{"compound": "Gd10NiSb5", "space_group": "I422", "method": "PBE+U", "largest spin moment on one atom [μB]": 7.230}
{"compound": "CaZn5", "space_group": "P6/mmm", "system": "on the lattice of CaPt5", "method": "PBEsol", "calculated band gap [eV]": 0.00}
{"compound": "BaEu3O4", "space_group": "Pm-3m", "method": "PBE", "bulk modulus [GPa]": 86}
{"compound": "Hg4GeS6", "space_group": "Cc", "measured": "density = 6.9 g/cm³ (low-temperature monoclinic)", "method": "PBE", "lattice constant a [Å]": 12.69, "lattice constant b [Å]": 7.347, "lattice constant c [Å]": 12.72, "density [g/cm³]": 6.359, "mean distance to the nearest neighbour [Å]": 2.413, "β of the conventional cell [°]": 109.9}